Task: estimate the DFT (r2SCAN) result for Fe in fcc Cu at the Σ = 11 symmetric tilt boundary, GB plane (113), rotation axis [1-10] (solute swapped for a Cu atom 1.2 Å from the plane of the boundary, one per 0.85 nm² of boundary area) (remark: this method missed its lab check).
Answer: segregation energy relative to a substitutional site in bulk Cu (negative = favorable segregation) -0.03 eV